DFT results

Experimentally, unstrained CdS (greenockite, P63mc) has a band gap of 2.4 eV. HSE predicts that rock-salt CdS (+2% biaxial strain in the (111) plane) has a calculated band gap of 1.1 eV.

HSE12 gives cubic MnPb2TeO6 (space group Fm-3m) (remark: not the ground state) a calculated band gap of 3.1 eV.

DD-r2SCANH gives orthorhombic Al3ScN4 (space group Amm2) (-0.8% uniaxial strain along [010]) a calculated band gap of 4.7 eV.

HSE gives tetragonal Ir2LaB2N (space group I4/mmm) a calculated band gap of 0.0 eV.